Calculated properties

- MoO$_{2}$Cl$_{2}$ + GeH$_{3}$ → MoO$_{2}$Cl + GeH$_{3}$Cl (abstraction, gas phase): ωB97M-V//ωB97X-D3(BJ) (remark: this method missed its lab check on transition metals' reaction enthalpies) enthalpy of reaction at 298 K -8.3 kJ mol⁻¹, ΔG of reaction at 100 °C and 1 bar -14.9 kJ mol⁻¹, ΔG of reaction at 200 °C and 1 bar -16.5 kJ mol⁻¹, ΔG of reaction at 300 °C and 1 bar -18.0 kJ mol⁻¹, ΔG of reaction at 400 °C and 1 bar -19.4 kJ mol⁻¹
- nitrided SiO$_{2}$ on the 4H-SiC{0001} faces, O atom (bonded to 2 Si at 1.59 to 1.70 Å with an angle of 134°; 1.8 Å from the defect's centre; 2.1 Å into the amorphous SiO2 from the interface at the C face (000-1) of 4H-SiC) at an O vacancy (charge +2; 1.5 Å into the amorphous SiO2 from the interface at the C face (000-1) of 4H-SiC) in a stack: PBEsol ΔSCF on HSE06 geometries (remark: atoms' shifts narrowly missed their lab check; one small model of the interface; a final state kept from drawing electrons into an empty level) O 1s XPS peak shift toward higher binding energy from the average position inside the amorphous SiO$_{2}$ before the defect is introduced 1.70 eV, O 1s core-level shift in the initial-state approximation, relative to the average for atoms inside the amorphous SiO$_{2}$ in the absence of the defect 2.49 eV, final-state shift ΔE$_{FS}$(O 1s) vs. the mean line inside a-SiO$_{2}$ without the defect -0.79 eV
- SiH$_{4}$* → SiH$_{3}$* + H* on Si-terminated PtSi(011) (b < a < c) with 17.7 Pt nm⁻² preadsorbed, 1.58 nm² cell: r2SCAN+rVV10//rev-vdW-DF2 (remark: the same calculation in rev-vdW-DF2 missed its lab check on clean surfaces' barriers; an adsorbed state may be short-lived; it may split as it lands; the saddle has no imaginary mode on a rigid slab) E$_{a}$ from the adsorbed reactant 0.05 eV
- CW$_{2}$ (#162), La diffusing by the vacancy mechanism, on W's site, paired with a vacancy of W, rich limits set by the pure elements or spontaneous vacancies, ignoring other compounds: r2SCAN meta-GGA (remark: this method missed its lab check; diffusion in real samples may be far faster) E$_{a}$ for diffusion, equilibrium c$_{v}$, W-rich 3.39 eV, E$_{a}$ for diffusion, equilibrium c$_{v}$, C-rich 3.35 eV